Computed values

AlN(0001) face with θ_OH = 3/4 and θ_H2O = 1/4 on the topmost Al sites, etch step *Al + *OH + HCl(g) → *Al-Cl + H2O(g) (HCl turning OH into H2O), 1.00 nm² cell by r2SCAN+rVV10 (remark: other bonds change too; the polar slab has an unscreened field; the surface is metastable, as it has a lower form) -> Al-Cl distance in the product between the atoms that were meant to bond 3.79 Å